Simulation summary

α-cristobalite SiO2(101) with 4.9 single silanols per nm², band of the C-C stretch of CH bonded to two C and Hf (mixed with the bend of CH bonded to two C and Hf; C-C stretch of CH3 bonded to C; the 3rd highest in wavenumber of 3 such; 2 modes per cell) at the reacting site after the step O-H* + Hf(MeCp)2Me(OMe) → O-Hf(MeCp)2Me* + MeOH, 1.6 nm² cell by rev-vdW-DF2 (remark: not checked against measurements; the product may have lower forms) -> out-of-plane IR intensity per cell 0.0 km/mol
2×1-reconstructed (100) face of silicon with each row consisting of identically oriented NH₂–Si–Si–H dimers, band of the Si-N stretch of NH2 bonded to Hf and Si (one mode per cell) at the reacting site after the step N-H* + Hf(NEtMe)4 → N-Hf(NEtMe)3* + HNEtMe, A_cell = 1.2 nm² by rev-vdW-DF2 (remark: not checked against measurements; the product may have lower forms) -> out-of-plane IR intensity per cell 18 km/mol